Simulation summary

1. (001) orthorhombic potassium cyanide surface (Pmmn, orthorhombic), film 21.1 angstroms in thickness: hybrid DFT (HSE06) electron affinity 1.11 eV
2. In$_4$S$_2$Se$_3$Te, $\mathrm{Te_{S}}^{×}$ (site 1 of 2) in a sheet, periodic cell with 20 atoms: DFT (r2SCAN) (remark: doubtful) electron affinity 5.39 eV
3. (010) strontium iron niobate surface (P2$_1$/c, monoclinic), film 5.6 angstroms in thickness: HISS (remark: not the ground state) electron affinity 1.71 eV
4. CsAlH2 (Cmcm), (100) surface, 11.9 Å film: vdW-DF electron affinity 1.27 eV
5. BeHg$_3$Te$_4$ (beryllium mercury telluride) (I-42m, tetragonal), (100) surface plane, film 12.6 angstroms in thickness: DFT (PBEsol) (remark: doubtful: the cells may differ in a second way, such as a distortion that only some of them made, so their differences needn't come from the stated change) electron affinity 4.28 eV
6. HfTiS$_2$Se$_2$ (C2/m, monoclinic), two-dimensional structure, 2L: DFT (r2SCAN) electron affinity 5.54 eV
7. Hf$_3$S$_2$SeTe$_3$ (P31m, trigonal), two-dimensional structure, thickness 1 layer: r2SCAN+D3(BJ) electron affinity 4.65 eV
8. powellite (calcium molybdate), (101) surface plane, film 14.2 angstroms in thickness: hybrid DFT (HSE06) electron affinity 2.05 eV
9. (100) Cu$_2$GeSSe$_2$ surface (Cmc2$_1$, orthorhombic), film 11.5 angstroms in thickness: BLYP electron affinity 3.94 eV
10. SrCa$_3$Ge$_2$ (strontium calcium germanide) (Pmc2$_1$, orthorhombic), (110) surface plane, film 8.5 angstroms in thickness: HSEsol+SOC electron affinity 2.17 eV
11. (001) CoI$_2$O$_6$ surface (P2$_1$, monoclinic), film 9.3 angstroms in thickness: HSE12 electron affinity 2.09 eV
12. Ti$_2$Pt$_3$S$_5$Se$_5$ (Cm, monoclinic), two-dimensional structure, thickness 1 layer: HSE06+D3(BJ) (remark: doubtful: this k-mesh is coarse for a metal) electron affinity 4.90 eV
13. (110) RbSnCl$_2$I surface (P-1, triclinic), film 13.8 angstroms in thickness: hybrid DFT (HSE06) electron affinity 2.84 eV
14. Ca$_2$CdAs$_2$ (calcium cadmium arsenide) (Cmc2$_1$, orthorhombic), (110) surface plane, film 12.4 angstroms in thickness: GAM electron affinity 2.66 eV
15. CdSnZn$_2$Te$_4$ (cadmium tin zinc telluride) (I-4, tetragonal), (100) surface plane, film 16.3 angstroms in thickness: r2SCAN+rVV10 electron affinity 4.32 eV
16. InAl$_2$As$_3$ (indium aluminum arsenide) (Cc, monoclinic), (010) surface plane, film 18.5 angstroms in thickness: AM05 electron affinity 3.92 eV